DFT results

* free-standing brookite TiO2(001) slab with 6 cation layers, indexed on a 9.2 × 5.4 × 5.1 Å cell, with 1 × (O replaced by 2 Cl) on each face per 50 Å² cell: LDA on r2SCAN+rVV10 geometries (remark: not checked against measurements; these methods wrongly put other TiO2 phases below rutile) energy above bulk rutile (P42/mnm) plus free HCl and H2O at 0 K 161.0 meV per cation, bulk energy difference ΔE (parent crystal minus P42/mnm rutile) -31.7 meV per cation